Compound & Space group & System & Method & Density of states within about 0.4 eV of the Fermi level [states/eV per atom] & Energy relative to the unstrained cell [meV/atom] & Uniaxial stress, positive in tension [GPa] \\
\hline
Al$_8$NbTi$_3$ & Cm & under uniaxial strain of +2% in the [010] direction, other dimensions fixed & DFT-r2SCAN & 0.411 & 3.784 & 4.076 \\